First-principles data

- YbCu2 (Fd-3m): TPSS electronic density of states near the Fermi level (within about 0.2 eV) 0.670 states/eV per atom
- Ni3HoB2 (P6/mmm, hexagonal): DFT (r2SCAN) (remark: not the ground state) E_form -0.43 eV/atom
- CoPtCu6 (P-6m2): HISS electronic density of states near the Fermi level (within about 0.2 eV) 0.201 states/eV per atom, spin polarisation of the electronic states near the Fermi level -3.72 %, maximum site-projected spin moment 2.006 Bohr magnetons
- BiIn4 (P-3m1, trigonal): MACE-MPA-0 (machine-learned potential) bulk modulus K 32 GPa